When wurtzite SiGe (P6₃mc) is calculated with DFT-PBE (remark: doubtful: it includes the strain energy of another functional's geometry), the relative energy E_rel (reference: P3m1 structure) is 15.32 meV/atom.
We ran DFT (LDA) on 2H-SiC (P63mc) (started as wurtzite) (remark: doubtful: it includes the strain energy of another functional's geometry) and found that its relative energy E_rel (reference: P3m1 structure) is 3.76 meV/atom.